crystal  space group  functional  B_0 [GPa]
BaYPt2Ga2  P-3m1, trigonal  r2SCAN  78
HfTi2Rh3  P4/mmm, tetragonal  r2SCAN  199
LaPd2Zn3  P6/mmm, hexagonal  r2SCAN  104
Pd5Ag3  Fmmm, orthorhombic  r2SCAN  151
Nb4W2Mo3  P-3m1, trigonal  r2SCAN  238
Y2FeCoGe2C  Cm  r2SCAN  108
Au3Al  Immm, orthorhombic  r2SCAN  135
Nb4GaC2As  P-6m2, hexagonal  r2SCAN  197
Ca2PtGa3  Cm, monoclinic  r2SCAN  67
ZrNiSb  Pnma  r2SCAN  145
Au2PdAl  Fmmm, orthorhombic  r2SCAN  151
cubic antiperovskite Ca3PN  -  r2SCAN  69